Relaxed structures from a DFT study of interstitial Na at the Lomer edge dislocation in Ge (Fd-3m)

They can include metastable forms and reference structures, such as a clean host or a free molecule. Learned potentials proposed many of the starting structures, and made any amorphous part.

The defect in the dipole's cell (Ge560Na, charge +1), relaxed in r2SCAN:
561
Lattice="19.962 -20.1924 -2.0262 19.9653 20.1924 1.9898 0 0 16.0607" pbc="T T T"
Ge 30.608 -4.813 -0.056
Ge 20.052 -18.035 -0.018
Ge 22.156 -16.59 -0.021
Ge 18.18 -16.543 -0.018
Ge 20.488 -12.27 -0.019
Ge 24.498 -12.274 -0.024
Ge 16.586 -12.207 -0.014
Ge 12.658 -12.082 -0.012
Ge 26.567 -10.852 -0.027
Ge 10.644 -10.76 -0.01
Ge 14.662 -10.761 -0.014
Ge 18.559 -10.791 -0.016
Ge 22.498 -10.822 -0.023
Ge 8.647 -6.772 -0.008
Ge 12.641 -6.771 -0.012
Ge 16.516 -6.608 -0.014
Ge 20.388 -6.493 -0.02
Ge 24.417 -6.46 -0.027
Ge 28.548 -6.326 -0.031
Ge 32.669 -6.327 -0.033
Ge 10.643 -5.473 -0.01
Ge 6.784 -5.264 -0.008
Ge 14.505 -5.264 -0.012
Ge 18.351 -5.057 -0.018
Ge 22.328 -5.036 -0.022
Ge 26.391 -4.969 -0.037
Ge 34.825 -4.97 -0.044
Ge 9.399 -1.311 -0.01
Ge 11.89 -1.312 -0.01
Ge 5.639 -0.822 -0.004
Ge 15.649 -0.821 -0.016
Ge 1.61 -0.747 -0.003
Ge 19.679 -0.747 -0.018
Ge 23.715 -0.694 -0.025
Ge 37.503 -0.693 -0.04
Ge 27.808 -0.549 -0.034
Ge 33.41 -0.548 -0.04
Ge 19.691 -19.442 1.99
Ge 22.335 -15.157 1.987
Ge 18.358 -15.128 1.992
Ge 20.396 -13.696 1.988
Ge 24.425 -13.739 1.984
Ge 16.522 -13.576 1.994
Ge 10.644 -9.424 1.998
Ge 14.661 -9.422 1.994
Ge 18.557 -9.398 1.992
Ge 22.495 -9.371 1.985
Ge 26.565 -9.351 1.982
Ge 30.608 -9.343 1.979
Ge 8.631 -8.102 1.999
Ge 12.656 -8.1 1.996
Ge 16.585 -7.978 1.993
Ge 20.485 -7.919 1.989
Ge 24.497 -7.923 1.984
Ge 28.58 -7.839 1.98
Ge 10.644 -4.173 1.998
Ge 6.873 -3.904 2
Ge 14.417 -3.904 1.996
Ge 18.163 -3.641 1.99
Ge 22.137 -3.605 1.986
Ge 26.206 -3.53 1.982
Ge 35.012 -3.531 1.976
Ge 30.61 -3.345 1.979
Ge 8.873 -2.598 1.998
Ge 12.416 -2.599 1.998
Ge 5.197 -2.219 2.003
Ge 16.092 -2.217 1.992
Ge 20.037 -2.154 1.99
Ge 24.042 -2.107 1.986
Ge 37.174 -2.107 1.972
Ge 28.154 -2.009 1.983
Ge 33.062 -2.011 1.975
Na 30.612 -0.375 1.977
Ge 8.276 1.97 2.001
Ge 13.014 1.97 1.994
Ge 4.108 2.112 2.005
Ge 17.182 2.112 1.99
Ge 21.201 2.157 1.987
Ge 25.145 2.228 1.985
Ge 36.073 2.23 1.974
Ge 28.829 2.625 1.979
Ge 32.389 2.623 1.98
Ge 10.643 3.239 1.998
Ge 6.304 3.495 2.001
Ge 14.983 3.495 1.994
Ge 19.096 3.603 1.99
Ge 23.072 3.649 1.987
Ge 26.818 3.917 1.981
Ge 34.399 3.918 1.978
Ge 30.609 4.188 1.979
Ge 8.619 7.824 1.999
Ge 12.672 7.824 1.996
Ge 16.755 7.918 1.993
Ge 20.766 7.922 1.988
Ge 24.667 7.985 1.983
Ge 28.597 8.109 1.981
Ge 10.645 9.33 1.997
Ge 14.685 9.34 1.994
Ge 18.755 9.369 1.991
Ge 22.694 9.402 1.985
Ge 26.591 9.43 1.983
Ge 24.739 13.584 1.983
Ge 16.839 13.731 1.991
Ge 20.866 13.699 1.989
Ge 22.902 15.135 1.986
Ge 18.925 15.157 1.989
Ge 20.052 -18.035 3.999
Ge 22.155 -16.59 3.994
Ge 18.177 -16.545 3.998
Ge 20.488 -12.27 3.997
Ge 24.498 -12.274 3.992
Ge 16.587 -12.207 4.002
Ge 12.658 -12.081 4.004
Ge 26.567 -10.852 3.991
Ge 10.644 -10.76 4.005
Ge 14.662 -10.761 4.002
Ge 18.56 -10.791 4
Ge 22.498 -10.822 3.994
Ge 8.647 -6.772 4.007
Ge 12.641 -6.771 4.003
Ge 16.516 -6.608 4.001
Ge 20.388 -6.493 3.996
Ge 24.417 -6.46 3.994
Ge 28.548 -6.326 3.991
Ge 32.669 -6.327 3.989
Ge 10.643 -5.473 4.005
Ge 6.784 -5.264 4.007
Ge 14.505 -5.264 4.003
Ge 18.351 -5.057 3.998
Ge 22.328 -5.036 3.996
Ge 26.391 -4.97 4.001
Ge 34.825 -4.97 3.995
Ge 30.608 -4.813 4.015
Ge 9.399 -1.311 4.006
Ge 11.89 -1.312 4.005
Ge 5.639 -0.822 4.011
Ge 15.649 -0.821 4
Ge 1.611 -0.747 4.014
Ge 19.679 -0.747 3.998
Ge 23.715 -0.694 3.998
Ge 37.503 -0.693 3.984
Ge 27.808 -0.549 3.998
Ge 33.41 -0.549 3.991
Ge 7.866 0.555 4.009
Ge 13.422 0.556 4.002
Ge 3.764 0.695 4.013
Ge 17.523 0.696 3.998
Ge 21.561 0.75 3.995
Ge 25.582 0.834 3.992
Ge 35.636 0.835 3.981
Ge 29.335 1.357 4.024
Ge 31.883 1.357 4.024
Ge 10.645 4.774 4.006
Ge 6.436 4.957 4.009
Ge 14.855 4.956 4.002
Ge 18.919 5.035 3.998
Ge 22.896 5.063 3.995
Ge 26.745 5.275 3.991
Ge 34.474 5.276 3.987
Ge 30.61 5.488 3.988
Ge 8.593 6.306 4.007
Ge 12.696 6.305 4.004
Ge 16.827 6.452 4.001
Ge 20.857 6.496 3.997
Ge 24.731 6.615 3.991
Ge 28.609 6.78 3.99
Ge 32.609 6.782 3.986
Ge 14.69 10.841 4.003
Ge 18.759 10.821 3.999
Ge 22.697 10.796 3.993
Ge 26.593 10.768 3.991
Ge 24.668 12.214 3.991
Ge 16.756 12.268 4.001
Ge 20.767 12.273 3.996
Ge 12.674 12.353 4.004
Ge 19.118 16.588 3.998
Ge 23.091 16.551 3.995
Ge 21.216 18.039 3.995
Ge 19.688 -19.444 6.005
Ge 22.335 -15.157 6.003
Ge 18.357 -15.129 6.007
Ge 20.396 -13.697 6.004
Ge 24.425 -13.74 5.999
Ge 16.522 -13.577 6.01
Ge 10.644 -9.424 6.013
Ge 14.661 -9.421 6.009
Ge 18.557 -9.397 6.007
Ge 22.495 -9.371 6.002
Ge 26.565 -9.35 5.999
Ge 30.608 -9.341 5.995
Ge 8.631 -8.101 6.015
Ge 12.656 -8.1 6.011
Ge 16.586 -7.977 6.009
Ge 20.486 -7.919 6.005
Ge 24.497 -7.925 6.002
Ge 28.578 -7.837 6.001
Ge 10.644 -4.173 6.013
Ge 6.872 -3.904 6.015
Ge 14.418 -3.904 6.011
Ge 18.167 -3.64 6.005
Ge 22.148 -3.601 6.002
Ge 26.261 -3.495 6
Ge 34.958 -3.495 5.994
Ge 30.609 -3.241 5.996
Ge 8.872 -2.598 6.013
Ge 12.416 -2.6 6.013
Ge 5.194 -2.219 6.018
Ge 16.094 -2.218 6.007
Ge 20.043 -2.154 6.005
Ge 24.062 -2.112 6.004
Ge 37.154 -2.112 5.99
Ge 28.234 -1.973 6
Ge 32.982 -1.974 5.993
Ge 8.275 1.97 6.016
Ge 13.014 1.97 6.01
Ge 4.108 2.112 6.021
Ge 17.183 2.112 6.006
Ge 21.202 2.157 6.003
Ge 25.148 2.223 6.005
Ge 36.071 2.225 5.994
Ge 28.831 2.63 6.036
Ge 32.388 2.628 6.036
Ge 10.643 3.239 6.013
Ge 6.304 3.495 6.016
Ge 14.984 3.495 6.01
Ge 19.097 3.602 6.006
Ge 23.075 3.646 6.003
Ge 26.817 3.916 6
Ge 34.4 3.916 5.996
Ge 30.61 4.192 6
Ge 8.619 7.824 6.015
Ge 12.672 7.823 6.012
Ge 16.755 7.918 6.009
Ge 20.766 7.922 6.004
Ge 24.667 7.985 6
Ge 28.597 8.11 5.998
Ge 10.645 9.33 6.014
Ge 14.685 9.34 6.011
Ge 18.755 9.369 6.007
Ge 22.694 9.402 6
Ge 26.591 9.43 5.998
Ge 24.739 13.584 5.999
Ge 16.839 13.732 6.011
Ge 20.865 13.699 6.004
Ge 22.902 15.135 6.002
Ge 18.925 15.157 6.007
Ge 20.05 -18.035 8.012
Ge 22.154 -16.591 8.009
Ge 18.174 -16.548 8.013
Ge 20.488 -12.27 8.012
Ge 24.499 -12.274 8.007
Ge 16.587 -12.206 8.016
Ge 12.659 -12.079 8.018
Ge 26.567 -10.852 8.006
Ge 10.644 -10.759 8.02
Ge 14.663 -10.759 8.017
Ge 18.56 -10.79 8.015
Ge 22.498 -10.822 8.009
Ge 8.647 -6.772 8.022
Ge 12.641 -6.77 8.018
Ge 16.517 -6.607 8.017
Ge 20.39 -6.492 8.011
Ge 24.423 -6.454 8.007
Ge 28.555 -6.311 8.003
Ge 32.662 -6.311 8.001
Ge 10.643 -5.473 8.021
Ge 6.783 -5.264 8.022
Ge 14.505 -5.264 8.018
Ge 18.352 -5.056 8.013
Ge 22.331 -5.035 8.01
Ge 26.397 -4.96 8.006
Ge 34.82 -4.96 8
Ge 30.608 -4.78 8.004
Ge 9.399 -1.311 8.021
Ge 11.89 -1.312 8.02
Ge 5.638 -0.822 8.026
Ge 15.65 -0.821 8.015
Ge 1.609 -0.747 8.028
Ge 19.681 -0.747 8.013
Ge 23.72 -0.694 8.011
Ge 37.498 -0.692 7.996
Ge 27.822 -0.556 8.007
Ge 33.397 -0.555 8
Ge 7.866 0.555 8.024
Ge 13.422 0.555 8.017
Ge 3.763 0.694 8.028
Ge 17.525 0.695 8.013
Ge 21.564 0.749 8.01
Ge 25.595 0.823 8.009
Ge 35.624 0.825 7.998
Ge 29.363 1.304 8.014
Ge 31.855 1.304 8.014
Ge 10.645 4.774 8.021
Ge 6.436 4.957 8.024
Ge 14.855 4.956 8.017
Ge 18.919 5.035 8.013
Ge 22.897 5.062 8.01
Ge 26.743 5.275 8.009
Ge 34.475 5.275 8.005
Ge 30.61 5.489 8.01
Ge 8.593 6.306 8.022
Ge 12.696 6.305 8.02
Ge 16.827 6.452 8.016
Ge 20.857 6.495 8.012
Ge 24.73 6.615 8.007
Ge 28.608 6.78 8.006
Ge 32.61 6.782 8.002
Ge 14.689 10.842 8.02
Ge 18.759 10.82 8.015
Ge 22.696 10.796 8.008
Ge 26.593 10.769 8.006
Ge 24.668 12.215 8.007
Ge 16.757 12.267 8.019
Ge 20.767 12.273 8.011
Ge 12.675 12.355 8.025
Ge 19.107 16.591 8.014
Ge 23.087 16.552 8.01
Ge 21.21 18.038 8.011
Ge 19.688 -19.443 10.02
Ge 22.334 -15.158 10.017
Ge 18.357 -15.129 10.02
Ge 20.395 -13.698 10.018
Ge 24.424 -13.74 10.014
Ge 16.522 -13.577 10.023
Ge 10.644 -9.424 10.028
Ge 14.661 -9.421 10.025
Ge 18.558 -9.397 10.022
Ge 22.497 -9.369 10.016
Ge 26.568 -9.346 10.012
Ge 30.608 -9.338 10.009
Ge 8.631 -8.101 10.03
Ge 12.656 -8.1 10.026
Ge 16.586 -7.977 10.024
Ge 20.487 -7.918 10.019
Ge 24.499 -7.921 10.014
Ge 28.581 -7.83 10.011
Ge 10.644 -4.173 10.028
Ge 6.871 -3.904 10.03
Ge 14.419 -3.904 10.026
Ge 18.168 -3.64 10.02
Ge 22.15 -3.601 10.017
Ge 26.264 -3.496 10.012
Ge 34.955 -3.496 10.007
Ge 30.61 -3.239 10.009
Ge 8.872 -2.598 10.028
Ge 12.416 -2.6 10.028
Ge 5.194 -2.219 10.034
Ge 16.095 -2.218 10.022
Ge 20.044 -2.154 10.02
Ge 24.065 -2.112 10.017
Ge 37.152 -2.112 10.002
Ge 28.235 -1.973 10.013
Ge 32.982 -1.974 10.006
Ge 8.275 1.97 10.031
Ge 13.014 1.97 10.025
Ge 4.107 2.112 10.036
Ge 17.183 2.112 10.021
Ge 21.203 2.156 10.017
Ge 25.152 2.222 10.015
Ge 36.067 2.224 10.005
Ge 28.834 2.608 10.01
Ge 32.384 2.606 10.01
Ge 10.643 3.238 10.028
Ge 6.304 3.495 10.031
Ge 14.984 3.494 10.025
Ge 19.097 3.601 10.021
Ge 23.078 3.644 10.017
Ge 26.828 3.907 10.012
Ge 34.388 3.908 10.008
Ge 30.61 4.177 10.01
Ge 8.62 7.824 10.03
Ge 12.672 7.824 10.027
Ge 16.755 7.918 10.024
Ge 20.766 7.922 10.019
Ge 24.666 7.986 10.014
Ge 28.595 8.111 10.012
Ge 10.645 9.331 10.029
Ge 14.685 9.34 10.027
Ge 18.755 9.369 10.023
Ge 22.693 9.403 10.016
Ge 26.59 9.431 10.013
Ge 24.738 13.585 10.014
Ge 16.833 13.738 10.024
Ge 20.863 13.701 10.019
Ge 22.901 15.135 10.017
Ge 18.922 15.158 10.021
Ge 20.052 -18.035 12.026
Ge 22.155 -16.591 12.024
Ge 18.177 -16.545 12.027
Ge 20.488 -12.27 12.026
Ge 24.498 -12.274 12.021
Ge 16.586 -12.207 12.03
Ge 12.658 -12.081 12.032
Ge 26.567 -10.852 12.018
Ge 10.644 -10.76 12.035
Ge 14.662 -10.761 12.031
Ge 18.56 -10.791 12.029
Ge 22.498 -10.822 12.022
Ge 8.647 -6.772 12.037
Ge 12.641 -6.77 12.034
Ge 16.516 -6.608 12.032
Ge 20.39 -6.492 12.026
Ge 24.423 -6.454 12.021
Ge 28.555 -6.311 12.018
Ge 32.662 -6.311 12.015
Ge 10.643 -5.473 12.036
Ge 6.783 -5.264 12.038
Ge 14.505 -5.264 12.034
Ge 18.352 -5.056 12.028
Ge 22.331 -5.035 12.024
Ge 26.397 -4.96 12.019
Ge 34.819 -4.96 12.013
Ge 30.608 -4.78 12.014
Ge 9.399 -1.311 12.036
Ge 11.89 -1.312 12.035
Ge 5.638 -0.822 12.041
Ge 15.65 -0.821 12.03
Ge 1.608 -0.747 12.043
Ge 19.681 -0.747 12.027
Ge 23.72 -0.694 12.023
Ge 37.498 -0.692 12.009
Ge 27.822 -0.556 12.019
Ge 33.397 -0.556 12.012
Ge 7.866 0.555 12.039
Ge 13.422 0.555 12.032
Ge 3.763 0.694 12.043
Ge 17.525 0.695 12.028
Ge 21.564 0.749 12.024
Ge 25.595 0.823 12.021
Ge 35.623 0.824 12.01
Ge 29.363 1.304 12.006
Ge 31.854 1.304 12.005
Ge 10.645 4.773 12.036
Ge 6.436 4.957 12.039
Ge 14.855 4.956 12.032
Ge 18.919 5.035 12.027
Ge 22.897 5.062 12.023
Ge 26.743 5.274 12.015
Ge 34.475 5.275 12.011
Ge 30.61 5.49 12.009
Ge 8.593 6.305 12.037
Ge 12.696 6.305 12.034
Ge 16.827 6.451 12.031
Ge 20.858 6.495 12.026
Ge 24.731 6.615 12.02
Ge 28.608 6.78 12.018
Ge 32.61 6.782 12.014
Ge 14.687 10.846 12.033
Ge 18.757 10.823 12.029
Ge 22.696 10.797 12.023
Ge 26.592 10.77 12.021
Ge 24.668 12.215 12.022
Ge 16.754 12.271 12.031
Ge 20.766 12.274 12.026
Ge 12.672 12.362 12.034
Ge 19.105 16.592 12.029
Ge 23.086 16.552 12.025
Ge 21.209 18.038 12.025
Ge 19.691 -19.442 14.035
Ge 22.335 -15.157 14.032
Ge 18.357 -15.128 14.035
Ge 20.396 -13.696 14.033
Ge 24.425 -13.739 14.029
Ge 16.521 -13.577 14.038
Ge 10.644 -9.424 14.043
Ge 14.661 -9.422 14.039
Ge 18.557 -9.398 14.037
Ge 22.495 -9.371 14.03
Ge 26.565 -9.35 14.025
Ge 30.608 -9.341 14.024
Ge 8.631 -8.101 14.045
Ge 12.656 -8.1 14.041
Ge 16.585 -7.978 14.039
Ge 20.486 -7.919 14.034
Ge 24.497 -7.924 14.026
Ge 28.578 -7.837 14.02
Ge 10.644 -4.173 14.043
Ge 6.872 -3.904 14.045
Ge 14.418 -3.904 14.041
Ge 18.167 -3.64 14.035
Ge 22.147 -3.601 14.031
Ge 26.261 -3.495 14.025
Ge 34.957 -3.495 14.019
Ge 30.61 -3.242 14.022
Ge 8.872 -2.598 14.044
Ge 12.416 -2.6 14.043
Ge 5.194 -2.219 14.049
Ge 16.094 -2.218 14.037
Ge 20.043 -2.154 14.035
Ge 24.062 -2.112 14.03
Ge 37.154 -2.111 14.015
Ge 28.235 -1.974 14.026
Ge 32.982 -1.973 14.019
Ge 8.276 1.97 14.046
Ge 13.014 1.97 14.04
Ge 17.182 2.112 14.035
Ge 21.201 2.157 14.031
Ge 25.147 2.223 14.025
Ge 36.071 2.225 14.015
Ge 28.83 2.63 13.984
Ge 32.388 2.629 13.982
Ge 10.644 3.238 14.043
Ge 6.304 3.495 14.046
Ge 14.984 3.495 14.04
Ge 19.096 3.602 14.035
Ge 23.075 3.646 14.032
Ge 26.817 3.916 14.024
Ge 34.4 3.917 14.02
Ge 30.609 4.193 14.019
Ge 8.62 7.824 14.044
Ge 12.672 7.824 14.041
Ge 16.755 7.918 14.038
Ge 20.766 7.922 14.033
Ge 24.666 7.985 14.028
Ge 28.596 8.11 14.025
Ge 10.645 9.331 14.042
Ge 14.685 9.34 14.039
Ge 18.755 9.369 14.036
Ge 22.693 9.403 14.03
Ge 26.591 9.43 14.028
Ge 24.738 13.585 14.029
Ge 16.833 13.738 14.039
Ge 20.863 13.701 14.034
Ge 22.901 15.135 14.032
Ge 18.922 15.158 14.035
Ge 4.108 2.112 14.05
Ge 13.421 0.556 16.047
Ge 17.524 0.696 16.043
Ge 21.56 0.751 16.039
Ge 25.581 0.834 16.038
Ge 35.637 0.835 16.027
Ge 29.336 1.357 15.995
Ge 31.884 1.358 15.995
Ge 14.855 4.957 16.047
Ge 18.919 5.035 16.043
Ge 22.896 5.063 16.038
Ge 26.744 5.276 16.033
Ge 34.473 5.276 16.029
Ge 30.61 5.488 16.031
Ge 12.695 6.306 16.049
Ge 16.827 6.452 16.046
Ge 20.857 6.496 16.041
Ge 24.73 6.616 16.035
Ge 28.609 6.78 16.033
Ge 32.609 6.782 16.029
Ge 14.689 10.842 16.046
Ge 18.759 10.82 16.043
Ge 22.697 10.796 16.038
Ge 26.593 10.769 16.036
Ge 24.668 12.214 16.037
Ge 16.757 12.267 16.043
Ge 20.767 12.273 16.041
Ge 12.675 12.355 16.044
Ge 19.107 16.591 16.043
Ge 23.087 16.552 16.04
Ge 21.21 18.038 16.04
Ge 7.866 0.555 16.054
Ge 3.764 0.695 16.058
Ge 10.645 4.774 16.051
Ge 6.436 4.957 16.054
Ge 8.593 6.306 16.052
